We ran harmonic transition-state theory on RPBE//rev-vdW-DF2 on the reaction BBB* → B2* + B* on Si-terminated tetragonal MoSi2(112) (remark: the surface itself rearranges; an adsorbed atom has sunk below the surface; the saddle has no imaginary mode on a rigid slab; the barrier may be too low, as DFT didn't follow the whole path) and found that its log10 of the backward rate constant in s⁻¹ (300 °C, per site at unit coverages) is 6.4. We ran transition-state theory on ωB97M-V//r2SCAN+rVV10 on (1-ethyl-1,4-cyclohexadiene)(ethylbenzene)ruthenium adsorbed on amorphous HfO2 surface with an OH density of 6.7 nm⁻² (1.19 nm² supercell) (remark: not checked against measurements; crowded by its periodic images; one patch of a glass that a learned potential made) and found that its Arrhenius activation energy of molecular desorption (250 °C) is 1.43 eV, its log10 of the rate constant of molecular desorption in s⁻¹ (150 °C) is 1.8, its log10 of the rate constant of molecular desorption in s⁻¹ (250 °C) is 5.1, its log10 of the rate constant of molecular desorption in s⁻¹ (350 °C) is 7.3 and its log10 of the rate constant of molecular desorption in s⁻¹ (450 °C) is 8.9. We ran r2SCAN+rVV10 on a periodic (101) heterostructure of rutile-structured TiO2 and HfO2 (1 then 1 cation planes per repeat, zero-stress cell, Pc (No. 7)) (remark: not checked against measurements) and found that its effective coordination number of Hf is 6, its largest displacement of Hf from its ideal site is 0.02 Å and its largest displacement of O from its ideal site is 0.10 Å. When a chlorine substitutional on oxygen in Pb2ZrTiO6 (PZT 50/50) [R3m, No. 160] (site 9b, coordination 1 Ti + 1 Zr, d_avg = 2.05 Å) is calculated with r²SCAN (remark: this charge state isn't settled), the distance from the Cl atom to its nearest neighbour, Ti (charge 0) is 2.31 Å and the displacement of the Cl atom from the lattice site (charge 0) is 0.28 Å. We ran r2SCAN-D4//ωB97X-D3(BJ) on the gas-phase dissociative electron attachment e⁻ + GeCl2(NHMe2) → GeCl(NHMe2) + Cl⁻ (remark: not checked against measurements) and found that its thermochemical threshold energy at 0 K is 0.61 eV. We ran GGA-PBEsol on the oxygen interstitial in cubic boron nitride (charge state -2) and found that its distance from O to B (the 4 nearest B) is 1.48 Å, its stretching force constant between O and B (the 4 nearest B) is 7.6 eV/Å², its distance from O to N (the 6 nearest N) is 2.00 Å and its stretching force constant between O and N (the 6 nearest N) is 20.1 eV/Å². When a defect of charge +2 consisting of holes self-trapped as a peroxide in a loosely packed amorphous InGaZnO4 network of density 4.75 g/cm³ (on atoms within a few Å of an O site at the VBM, initially bonded to Zn (1.91 Å), Zn (1.98 Å) and In (2.06 Å)) is calculated with HSE06 (remark: a learned potential made the glass; not checked against measurements, and a related check on crystals missed; a single hole may be bound too weakly; one site in one model), the effective correlation energy U is 0.19 eV. We ran optB86b-vdW on r2SCAN geometries on interstitial copper diffusion in W (tungsten) [Pm-3n, No. 223] (remark: not checked against measurements) and found that its solution energy at the highest saddle (against bulk Cu) is 6.30 eV. When the clean (100) surface of cubic TaN after uptake of 2.6 O atoms/nm² (0.77 nm² surface cell) is calculated with r2SCAN+rVV10 (remark: a rebuilt layer, which a real surface needn't reach; from a provisional projection; r2SCAN+rVV10's magnetism here may be an artefact; the starting surface has a lower form), the mean O-Ta ICOHP (added O bonded to 1 Ta) is -12.72 eV and the mean O-Ta bond order ICOBI (added O bonded to 1 Ta) is 2.03. We ran ωB97X-D3(BJ) on gaseous Mo(NtBu)Cl2⁺ (doublet, cation of: (tert-butylimido)dichloromolybdenum) and found that its zero-point energy is 3.543 eV. When gaseous RhCp(CNMe) (name: (cyclopentadienyl)(methyl isocyanide)rhodium) is calculated with ωB97M-V without VV10//ωB97X-D3(BJ) (remark: a ground state's spin is unsure), the dipole moment is 4.47 D. We ran HSE06 ΔSCF on r2SCAN+rVV10 geometries on an F atom (bonded to C, and to Al of the surface; one of 2 alike) of intact adsorbed hexafluoroacetylacetone (enol) on bare, unpassivated (0001) surface of the α polymorph of Al2O3 (adsorbate coverage of 0.73 per nm²) (remark: not checked against measurements; at best metastable, as a reacted form is lower; a bond of the surface opens) and found that its core-level F 1s binding-energy shift (relative to F bonded to C in gaseous Hhfac, 1.35 Å from its heavy neighbour) is -0.72 eV. We ran ωB97M-V without VV10//ωB97X-D3(BJ) on gaseous SiCl(OH)2 (name: chlorodihydroxosilicon) (remark: not checked against measurements) and found that its mean static electronic polarizability is 7.72 Å³. When ZnEt2 adsorbed on bare anatase TiO2(101) (undissociated, 0.52 molecules/nm²) is calculated with r2SCAN+rVV10, the shortest bond from adsorbate C to surface Ti is 2.58 Å, the shortest bond from adsorbate Zn to surface O is 2.08 Å and the largest change in Zn-C bond length on adsorption is 0.085 Å. When the reaction of Ti(N(CH3)2)2Cl2* with Al(CH3)3* to give Ti(N(CH3)2)2Cl* and Al(CH3)3Cl* on Al-terminated γ-TiAl(110) is calculated with harmonic transition-state theory on optB88-vdW//rev-vdW-DF2 (remark: the same calculation in rev-vdW-DF2 missed its lab check on barriers; the saddle is only one stage's, and another may be higher; DFT didn't follow the whole path), the log10 of the forward rate constant in s⁻¹ (200 °C, per site at unit coverages) is 7.4, the log10 of the forward rate constant in s⁻¹ (300 °C, per site at unit coverages) is 8.7, the log10 of the forward rate constant in s⁻¹ (400 °C, per site at unit coverages) is 9.5 and the log10 of the backward rate constant in s⁻¹ (300 °C, per site at unit coverages) is 9.6. When tetragonal molybdenum digermanide (r2SCAN-relaxed structure) is calculated with r2SCAN + SOC + Boltzmann transport with a constant relaxation time (remark: the same calculation in r2SCAN missed its lab check on Hall coefficients for a constant mean free path; the mean Hall coefficient's sign depends on the scattering that is assumed), the ordinary weak-field Hall coefficient at 295 K (negative if electron-like) (field along a) is -7.38 ×10⁻¹⁰ m³/C, the ordinary weak-field Hall coefficient at 295 K (negative if electron-like) (field along c) is 56.8 ×10⁻¹⁰ m³/C and the ordinary weak-field Hall coefficient at 295 K (negative if electron-like) (averaged over directions) is 14.0 ×10⁻¹⁰ m³/C. When a free-standing [10-10] NW (diameter 0.63 nm) of MoP (molybdenum phosphide) [P-6m2, No. 187] (wire stoichiometry Mo6P6, 12 atoms in the 1D unit cell) is calculated with PBEsol on rescaled r2SCAN geometries (remark: not checked against measurements; partly reconstructed from the ideal cut), the excess energy over the bulk crystal (0 K) is 1.386 eV/atom and the excess energy per nominal surface area (0 K) is 2.45 J/m². When Cl adsorbed on Ge(110):H, one H per top Ge atom (0.74 adsorbates per nm²) is calculated with rev-vdW-DF2//r2SCAN+rVV10 (remark: not checked against measurements; a bond of the surface opens), the adsorption energy (negative if bound) is -1.77 eV and the adsorption energy (against half a free Cl2 molecule) is -0.35 eV. When the nickel interstitial in wurtzite cadmium sulfide [P63mc, No. 186] is calculated with r2SCAN+rVV10 with HSE06 band edges (remark: a lower state may be missing; less sure for a partly filled d or f shell), the transition level above valence band (+2/+1) is 0.43 eV, the transition level below conduction band (+2/+1) is 1.80 eV, the transition level above valence band (+1/0) is 1.79 eV and the transition level below conduction band (+1/0) is 0.44 eV. We ran PBE0-D3(BJ) on gaseous TeCl(OSiMe3) and found that its Te-Cl distance (centre to ligand) is 2.334 Å, its Te-O distance (centre to ligand) is 1.927 Å, its intrinsic atomic orbital charge on the central Te is 0.73 e and its Bader charge on the central Te is 1.02 e. When a C atom (bonded to 3 H and C) of intact adsorbed EtSH on Mo(110)-(2×1) with 0.5 ML of O in threefold hollow sites (adsorbate coverage of 0.89 per nm²) is calculated with RPBE ΔSCF on r2SCAN+rVV10 geometries (remark: not checked against measurements; at best metastable, as a reacted form is lower; the hole is probably overscreened in this small cell), the core-level C 1s binding-energy shift (relative to C bonded to 3 H and C in gaseous EtSH, after adding the adsorbate-free surface's work function) is -0.50 eV. We ran ωB97M-V//ωB97X-D3(BJ) on gaseous HfCl(NEt2) (name: chloro(diethylamido)hafnium) (remark: not checked against measurements; the spin-orbit correction may lower a closed shell slightly too much) and found that its adiabatic electron affinity is 0.50 eV. When the third transition state in the aqueous cleavage of the B-N bond of B(OH)2-NHB(NH2)2 (a cluster model of boron nitride) by OH⁻ (3 further explicit waters, etchant at 1 mol/L, associative path; at this point: B-N breaks) is calculated with ωB97M-V/SMD//B3LYP-D4, the B-N Wiberg bond order (bond to the leaving group) is 0.29, the intrinsic atomic orbital charge on the central B is 0.89 e and the intrinsic atomic orbital charge on the leaving N is -0.79 e. When gaseous [MgBr2]2 (name: magnesium dibromide dimer) is calculated with r2SCAN-D4//ωB97X-D3(BJ) (remark: not checked against measurements), the adiabatic ionization energy is 9.50 eV, the vertical electron affinity is 0.70 eV, the adiabatic electron affinity (the anion is rearranged) is 1.88 eV and the anion vertical detachment energy (the anion is rearranged) is 2.80 eV. When rutile TiO2 with 2 Ti replaced by Al and 1 oxygen vacancy in a supercell of 12 formula units (stress-free P1 structure, single quasirandom configuration, undistorted rutile axes chosen so that a ≤ b) is calculated with LDA (remark: not checked against measurements; undoped rutile TiO2 comes out much too soft; includes local shifts around the defects), the mean polar displacement of Ti along a is 0.019 Å, the mean polar displacement of Ti along b is 0.019 Å and the mean polar displacement of Ti along c is 0.031 Å. We ran RPBE + a Boltzmann size-effect model on L12 NbZn3 (orientation-averaged, single crystal, diffuse surface scattering (p = 0)) (remark: not checked against measurements; its bulk resistivity comes from a calculation that missed its lab check) and found that its thin-film resistivity at 295 K (5 nm thick) is 26.7 μΩ cm, its thin-film resistivity at 295 K (10 nm thick) is 19.8 μΩ cm, its thin-film resistivity at 295 K (20 nm thick) is 16.0 μΩ cm and its thin-film resistivity at 295 K (50 nm thick) is 13.7 μΩ cm. When the SO2Br + Br⁻ channel of DEA to gaseous SO2Br2 is calculated with ωB97M-V//ωB97X-D3(BJ) (remark: not checked against measurements), the thermochemical threshold energy at 0 K is -1.48 eV. We ran ωB97M-V//r2SCAN+rVV10 on the reaction MoO2Cl* + H2 → MoHOCl(OH)* on amorphous Ta2O5 with 4.7 OH nm⁻² after the reaction O-H* + MoO2Cl2 → O-MoO2Cl* + HCl (1.27 nm² supercell) (remark: not checked against measurements; one patch of a glass that a learned potential made; the adsorbed and transition states count from slightly different forms of the surface; the precursor's own reaction is doubtful; the reference surface relaxed to a lower form; the slab has a lower form) and found that its activation barrier (from the adsorbed state) is 1.69 eV. We ran LAK on r2SCAN+rVV10 geometries on 2H-WS2 (P63/mmc) with a substitutional P_S density of 3.7×10²⁰ cm⁻³ (1% of the S sublattice) (layered bulk, neutral dopants in a periodic supercell, undoped r2SCAN+rVV10 lattice parameters, without SOC) (remark: the same calculation in HSE06 missed its lab check) and found that its optical effective mass of the holes is 0.715 m_e and its unscreened plasma energy is 0.842 eV. When the gas-phase dissociative ionization e⁻ + Rh(MeCp)(C2H4)2 → Rh(MeCp)(C2H4)⁺ + C2H4 + 2 e⁻ is calculated with ωB97M-V//ωB97X-D3(BJ) (remark: not checked against measurements), the thermochemical threshold energy at 0 K is 8.02 eV. We ran HSE06 on r2SCAN geometries on an O atom (bonded to 2 Ga and 2 Zn; to 2 Ga and 1 Zn without the defect; 3.94 Å from the defect) at interstitial H (charge -1; as H on metal; nearest metals Zn at 1.6 Å, Zn at 1.9 Å, Zn at 2.6 Å, Zn at 2.8 Å and Zn at 2.9 Å) in a-InGaZnO (In:Ga:Zn = 1:1:4) (remark: such values missed their lab check; a learned potential made the glass; usually not the lowest form at this charge; includes a lasting rearrangement of the glass) and found that its quadrupole coupling C_Q of ¹⁷O is 4.86 MHz. When the recoil ejection of SiH from the surface of initially bare Si(100), with buckled dimers (p(2×2)), then modified (added H: 5.1 per nm²) (kick along the outward normal to the group SiH as a whole, which has 3 Si-Si bonds to the surface and whose Si lies 1.39 Å below the highest atom, 1.18 nm² cell at 0 K) is calculated with HSE06 on r2SCAN geometries (remark: the same calculation in r2SCAN missed its lab check on differences between elements' cohesive energies), the frozen-atom removal energy (to take neutral SiH far away with every atom frozen) is 7.07 eV.